DFT results

protonolysis channel of the gas-phase TiBr<sub>4</sub> + HN(CH<sub>3</sub>)<sub>2</sub> reaction leading to Ti(N(CH<sub>3</sub>)<sub>2</sub>)Br<sub>3</sub> + HBr by r2SCAN-D4//ωB97X-D3(BJ) (remark: the same calculation in ωB97M-V missed its lab check on activation energies; the saddle lies below the separated products) → activation enthalpy ΔH‡ at 298 K for the singlet pathway from isolated reactants 27.0 kJ mol⁻¹
gas-phase reaction MoO2F2 + NH3 → MoO2F(NH2) + HF by r2SCAN-D4//PBE0-D3(BJ) (remark: not checked against measurements; the saddle lies below the separated products; the barrier from the reactants' complex may be much higher) → enthalpy of activation at 298 K (one step, relative to separated reactants) 37.1 kJ mol⁻¹
vapor-phase ligand metathesis of Ta(CH<sub>3</sub>)<sub>3</sub>Cl<sub>2</sub> with Si<sub>2</sub>H<sub>6</sub> giving TaH(CH<sub>3</sub>)<sub>3</sub>Cl and SiH<sub>3</sub>SiH<sub>2</sub>Cl by PBE0-D3(BJ)//ωB97X-D3(BJ) (remark: not checked against measurements) → activation enthalpy ΔH‡ at 298 K for the singlet pathway from isolated reactants 96.5 kJ mol⁻¹
gas-phase reaction TeH(NCO) → Te + HNCO by CCSD(T)//PBE0-D3(BJ) (remark: not checked against measurements; the products need a change of spin) → enthalpy of activation at 298 K (one step) 166.8 kJ mol⁻¹
protonolysis reaction SiH(CH<sub>3</sub>)<sub>3</sub>(g) + HI(g) → SiHI(CH<sub>3</sub>)<sub>2</sub>(g) + CH<sub>4</sub>(g) by PW6B95-D3(BJ)//ωB97X-D3(BJ) (remark: the same calculation in ωB97M-V missed its lab check on activation energies) → activation enthalpy ΔH‡ at 298 K for the singlet pathway from isolated reactants 129.2 kJ mol⁻¹
gas-phase oxidative-addition pathway from IrCl(CO)<sub>3</sub> + Si<sub>2</sub>H<sub>6</sub> to Ir(SiH<sub>3</sub>)<sub>2</sub>Cl(CO)<sub>3</sub> by ωB97M-V//ωB97X-D3(BJ) (remark: this method missed its lab check on activation energies) → activation enthalpy ΔH‡ at 298 K for the singlet pathway from isolated reactants 41.3 kJ mol⁻¹
gas-phase reaction MoF6 + H2O → MoF5(OH) + HF by r2SCAN-D4//PBE0-D3(BJ) (remark: not checked against measurements; the barrier from the reactants' complex may be much higher) → enthalpy of activation at 298 K (one step, relative to separated reactants) 48.1 kJ mol⁻¹
gas-phase reaction MoOF4 + Si(OH)(OSiH3)3 → MoO(OH)F3 + SiF(OSiH3)3, second reactant: a molecular model of a lone silanol; surface modeled: silica by ωB97M-V//ωB97X-D3(BJ) (remark: not checked against measurements) → activation enthalpy ΔH‡ at 298 K for the singlet pathway from isolated reactants 6.1 kJ mol⁻¹
the gas-phase reaction Al(EtCp)I2 → AlHI2 + cyclo[C(CHCH3)CHCHCHCH] by rev-vdW-DF2//PBE0-D3(BJ) (remark: the same calculation in ωB97M-V missed its lab check on main-group barriers; the saddle lies below the separated products; a bond opens before this saddle, over an unknown barrier) → activation enthalpy at 298 K (one step) 147.9 kJ mol⁻¹
protonolysis reaction SiH<sub>2</sub>I<sub>2</sub>(g) + HCOOH(g) → SiH<sub>2</sub>IOCHO(g) + HI(g) by PBE0-D3(BJ)//ωB97X-D3(BJ) (remark: the same calculation in ωB97M-V missed its lab check on activation energies) → activation enthalpy ΔH‡ at 298 K for the singlet pathway from isolated reactants 56.1 kJ mol⁻¹
gas-phase reaction Bi(NMe2)3 + NH3 → Bi(NH2)(NMe2)2 + HNMe2 by ωB97M(2)//PBE0-D3(BJ) (remark: not checked against measurements; the barrier from the reactants' complex may be much higher) → enthalpy of activation at 298 K (one step, relative to separated reactants) 58.6 kJ mol⁻¹
the gas-phase abstraction Ru(C2H5)Cp(CO)2 + NH2 → Ru(C2H4)Cp(CO)2 + NH3 by PW6B95-D3(BJ)//ωB97X-D3(BJ) (remark: the same calculation in ωB97M-V missed its lab check on activation energies) → enthalpic barrier at 298 K from infinitely separated reactants along the doublet reaction path 12.1 kJ mol⁻¹
gas-phase protolysis Si(CH3)3(N(CH3)2) + CH3OH → Si(CH3)2(N(CH3)2)(OCH3) + CH4 by PW6B95-D3(BJ)//ωB97X-D3(BJ) (remark: the same calculation in ωB97M-V missed its lab check on activation energies) → activation enthalpy ΔH‡ at 298 K for the singlet pathway from isolated reactants 173.2 kJ mol⁻¹
the gas-phase reaction HfI4 + cyclo[OSiH2OSiH2OSiH2] → Hf(OSiH2OSiH2OSiH2I)I3, second reactant: a molecular model of a siloxane ring of three Si; surface modeled: silica by r2SCAN-D4//ωB97X-D3(BJ) (remark: not checked against measurements) → activation enthalpy ΔH‡ at 298 K for the singlet pathway from isolated reactants 63.8 kJ mol⁻¹
gas-phase reaction B(NHMe)3 → BH(NHMe)2 + HN=CH2 by ωB97M-V//PBE0-D3(BJ) (remark: not checked against measurements) → enthalpy of activation at 298 K (one step) 317.0 kJ mol⁻¹, activation Gibbs energy ΔG‡ at 298 K and 1 bar for a single step 321 kJ mol⁻¹, activation Gibbs energy ΔG‡ at 500 K and 1 bar for a single step 324 kJ mol⁻¹, activation Gibbs energy ΔG‡ at 700 K and 1 bar for a single step 327 kJ mol⁻¹
gas-phase reaction AsH2(NHMe) → AsH + MeNH2 by PBE0-D3(BJ) (remark: not checked against measurements; the products need a change of spin) → enthalpy of activation at 298 K (one step) 181.0 kJ mol⁻¹, one-step entropy change on activation at 298 K and 1 bar 1 J/(mol K)
the gas-phase reaction Pt(MeCp)(CH3)3 → Pt(CH3)2 + cyclo[C(CH3)CH(CH3)CHCHCH] by optB88-vdW//PBE0-D3(BJ) (remark: the same calculation in ωB97M-V missed its lab check on main-group barriers) → activation enthalpy at 298 K (one step) 176.7 kJ mol⁻¹
the gas-phase protolysis CoCp2 + HCl → CoCpCl + CpH by r2SCAN-D4//ωB97X-D3(BJ) (remark: the same calculation in ωB97M-V missed its lab check on activation energies; a lower saddle may exist) → enthalpic barrier at 298 K from infinitely separated reactants along the doublet reaction path 70.4 kJ mol⁻¹
gas-phase reaction TaBr5 + HF → TaFBr4 + HBr by r2SCAN-D4//PBE0-D3(BJ) (remark: not checked against measurements; the reactants first form a complex; the barrier from the reactants' complex may be much higher) → enthalpy of activation at 298 K (one step, relative to separated reactants) -13.7 kJ mol⁻¹
gas-phase ligand exchange Ir(acac)(CO)2 + Al(CH3)3 → Ir(CH3)(CO)2 + Al(acac)(CH3)2, acac: acetylacetonate by r2SCAN-D4//ωB97X-D3(BJ) (remark: not checked against measurements) → activation enthalpy ΔH‡ at 298 K for the singlet pathway from isolated reactants -10.7 kJ mol⁻¹
the gas-phase reaction Si(CH3)3(NHSi(CH3)3) + SiH3OH → Si(CH3)3(OSiH3) + Si(CH3)3(NH2), second reactant: a molecular model of a lone silanol, in its smallest model; surface modeled: silica by PW6B95-D3(BJ)//ωB97X-D3(BJ) (remark: not checked against measurements) → activation enthalpy ΔH‡ at 298 K for the singlet pathway from isolated reactants 74.0 kJ mol⁻¹
formation of Mo(NH<sub>2</sub>O)(OH)Cl<sub>2</sub> from MoO<sub>2</sub>Cl<sub>2</sub> and NH<sub>3</sub> via gas-phase addition by CCSD(T)//ωB97X-D3(BJ) (remark: not checked against measurements; a large T1 diagnostic; its basis overbinds saddles with such heavy atoms, so the barrier is probably too low) → enthalpy of activation at 298 K (triplet pathway, from separated reactants) 348.7 kJ mol⁻¹
gas-phase reaction Sn(OiPr)4 → SnH(OiPr)3 + Me2CO by ωB97M-V//PBE0-D3(BJ) (remark: not checked against measurements) → enthalpy of activation at 298 K (one step) 182.3 kJ mol⁻¹, activation Gibbs energy ΔG‡ at 298 K and 1 bar for a single step 177 kJ mol⁻¹, activation Gibbs energy ΔG‡ at 500 K and 1 bar for a single step 173 kJ mol⁻¹, activation Gibbs energy ΔG‡ at 700 K and 1 bar for a single step 169 kJ mol⁻¹
gas-phase reaction HCl + Si(OH)(OSiH3)3 → H2O + SiCl(OSiH3)3, second reactant: a molecular model of a lone silanol; surface modeled: silica by r2SCAN-D4//ωB97X-D3(BJ) (remark: not checked against measurements) → activation enthalpy ΔH‡ at 298 K for the singlet pathway from isolated reactants 75.8 kJ mol⁻¹